r2SCAN+D4 gives Sb substituting for Se (SbSe) in ZnCd₃S₂Se₂ (space group Cmm2, no. 35) (1 in every 8 substituted) a ΔE_sub of 2.6 eV.
r2SCAN meta-GGA predicts that Cl substituting for Se (ClSe) in Cd₆SSe₂Te₃ (space group Pmm2, no. 25) (1 in every 4 substituted) has a ΔE_sub of 0.6 eV.
mBEEF gives Sn substituting for Pd (SnPd) in delta-Al₃Pd₂ (1 in every 18 substituted) (remark: doubtful: it includes the strain energy of another functional's geometry) a ΔE_sub of 3.3 eV.
r2SCAN meta-GGA predicts that Bi substituting for As in SC16 GaAs (space group Pa-3) (1 in 16) has a ΔE_sub of 1.1 eV.
DFT-LDA gives Li substituting for Au (LiAu) (next to 10 Au and 2 Sn) in zeta′-SnAu₅ (1 in every 20 substituted) (remark: doubtful: it includes the strain energy of another functional's geometry) a ΔE_sub of -1.3 eV.
HSE06+D3(BJ) predicts that Zn substituting for In (ZnIn) (site 1 of 4) in Ga₄In₄Se₇Te (space group P1, no. 1) (1 in every 8 substituted) (remark: doubtful: it includes the strain energy of another functional's geometry) has a ΔE_sub of 0.7 eV.
r2SCAN+D3(BJ)-ATM predicts that Sb substituting for Si in CaSiN2 (space group I-42d) (1 in 16) (remark: doubtful: it includes the strain energy of another functional's geometry) has a ΔE_sub of 6.5 eV.
optB88-vdW gives I substituting for Te (ITe) in MoW₃Se₆Te₂ (space group Pmm2, no. 25) (1 in every 4 substituted) a ΔE_sub of 0.8 eV.